CsReS₄ [I4₁/amd]
functional: DFT-PBE
density: 3.388 g/cc
average nearest-neighbour interatomic distance: 2.441 Å
unit-cell edge length a: 6.789 Å
unit-cell edge length c: 19.03 Å
average distance from the S site to the atoms in its nearest-neighbour shell: 2.155 Å